DFT results

ZrN [Fm-3m], cleavage along the (100) plane, cut between atomic planes 2.29 Å apart, with Zr and N outermost on both sides | r2SCAN meta-GGA | surface broken bond density D_b: 19.0 per nm² | longitudinal modulus along the plane normal: 541 GPa